DFT results

Calculations on CsMnAs in #129 with rVV10 (remark: not the ground state) yield a formation energy per atom of -0.26 eV atom⁻¹.